Simulation summary

According to r2SCAN, Ag2Mo2O7 in P-1, #2 has a shortest Mo–O distance of 1.72 Å and a shortest Ag–O distance of 2.24 Å.

According to r2SCAN, Sc7BCl12 in R3, #146 has a shortest Sc–B distance of 2.32 Å and a shortest Sc–Cl distance of 2.52 Å.

At the r2SCAN+U+rVV10 level, Cs3Ti2Br9 in Cmc21 shows a shortest Ti–Br distance of 2.49 Å and a shortest Cs–Br distance of 3.70 Å.

At the r2SCAN+rVV10 level, WMoS4 in P-3m1, #164 shows a shortest Mo–S distance of 2.40 Å and a shortest W–S distance of 2.41 Å.

At the r2SCAN level, Y15HfO24 in C2, #5 shows a shortest Hf–O distance of 2.07 Å and a shortest Y–O distance of 2.23 Å.

At the r2SCAN level, La5Ge2C2 in Pbam, #55 shows a minimum C–C interatomic distance of 1.38 Å, a shortest La–C distance of 2.42 Å and a shortest La–Ge distance of 3.13 Å.

According to r2SCAN, K3ScV2O8 in P-3m1 has a shortest V–O distance of 1.64 Å, a shortest Sc–O distance of 2.11 Å and a shortest K–O distance of 2.56 Å.

According to r2SCAN, MgSeO3 in Pnma has a shortest Se–O distance of 1.72 Å and a shortest Mg–O distance of 2.09 Å.

At the r2SCAN level, SrHfF6 in P21/c, #14 shows a shortest Hf–F distance of 1.98 Å and a shortest Sr–F distance of 2.39 Å.

At the r2SCAN+U level, Mn(HSO4)2 in P21/c shows a shortest H–O distance of 0.99 Å, a shortest S–O distance of 1.45 Å and a shortest Mn–O distance of 2.15 Å.

According to r2SCAN+rVV10, Na2Sn(OH)6 in R-3, #148 has a shortest O–H distance of 0.97 Å, a shortest Sn–O distance of 2.07 Å and a shortest Na–O distance of 2.36 Å.

According to r2SCAN+rVV10, Ba2ThS6 in P42/nmc, #137 has a minimum S–S interatomic distance of 2.09 Å, a shortest Th–S distance of 2.78 Å and a shortest Ba–S distance of 3.27 Å.

At the r2SCAN+rVV10 level, SnSe5 in C2/m, #12 shows a minimum Se–Se interatomic distance of 2.66 Å and a shortest Sn–Se distance of 2.70 Å.

According to r2SCAN+rVV10, AgAlSe2 in P42/m has a shortest Al–Se distance of 2.41 Å and a shortest Ag–Se distance of 2.50 Å.

At the r2SCAN level, rock salt ThC shows a shortest Th–C distance of 2.68 Å.

According to r2SCAN, La2MoO6 in I-42m, #121 has a shortest Mo–O distance of 1.76 Å and a shortest La–O distance of 2.43 Å.